First-principles data

Within DD-PBE0 on HSE06 geometries, Li$_{Ga}$-F$_{i}$ in wurtzite GaN (P6$_3$mc, #186) (charge -2, spin 1/2, about Cs symmetry, nucleus: Ga with 4 N at 1.88 to 1.97 Å, 1.88 Å from the atom with the most spin) (remark: the isotropic part lacks core polarization) is found to have an isotropic ⁶⁹Ga hyperfine coupling a of -95.5 MHz and an axial ⁶⁹Ga hyperfine coupling b (A∥ = a + 2b) of 2.41 MHz.